Simulation summary

| crystal | space group | system | functional | remark | computed band gap [eV] |
|---|---|---|---|---|---|
| CuTi2Sb3 | P-4m2 | - | HSE06 | - | 0.0 |
| In3Ga3NP4As | P1 | +1.5% biaxial strain in the (010) plane | GGA-PBEsol | doubtful: the gap is so narrow that the bands may be crossed or inverted | 0.1 |
| MgTiRh4Zn2 | P4/mmm, no. 123 | strained +3.6% in shear between [100] and [001] | MGGAC | - | 0.0 |
| Ba2AlGaSn2H2 | P3m1 | +2.25% uniaxial strain along [0001] | PBE0 | - | 1.6 |
| MgHgSe2 | P-6m2, no. 187 | - | HSE03 | - | 0.0 |
| C14H4S12 | P-1, no. 2 | - | M06-HF | - | 7.1 |
| Ta2Nb2Ni5 | Immm, no. 71 | - | r²SCAN | - | 0.0 |
| C2H6Br2SSe | P21/c | at 1 GPa | GW (G0W0@r2SCAN) | - | 4.1 |